First-principles data

crystal & space group & theory & result \\
\hline
Sr3BiO6 & P21/c & r2SCAN meta-GGA & C$_{46}$ -0.9 GPa \\
NbMoB$_2$ & Pmc2$_1$, no. 26 & r2SCAN meta-GGA & C$_{44}$ 160 GPa; C$_{55}$ 253 GPa; C$_{66}$ 201 GPa \\
pyrite-type rhodium diselenide & - & r2SCAN meta-GGA & C$_{11}$ 221 GPa; C$_{12}$ 74.2 GPa; C$_{44}$ 45.9 GPa \\
Ca8AgGa2 & C2/m & r2SCAN meta-GGA & C$_{44}$ 25.2 GPa; C$_{55}$ 9.8 GPa; C$_{66}$ 23.2 GPa; C$_{15}$ -4.0 GPa; C$_{25}$ -0.1 GPa; C$_{35}$ -1.7 GPa \\